Simulation summary

| compound | space group | method | reflectivity at 450 nm [%] | reflectivity at 550 nm [%] | reflectivity at 633 nm [%] | reflectivity at 650 nm [%] |
|---|---|---|---|---|---|---|
| YNiBN | P4/nmm, tetragonal | r²SCAN | 32 | 36 | 28 | 27 |